formula	space group	system	functional	remark	result
TbH2O2Cl	P21/m	-	HSE03	not the ground state	largest spin moment on one atom 5.892 μB
ZnSc2Y	P4mm, #99	neutral Sc vacancy defect (v(Sc)) (13-fold site), supercell of 32 atoms	r²SCAN	-	density of states within about 0.4 eV of the Fermi level 1.287 states/eV per atom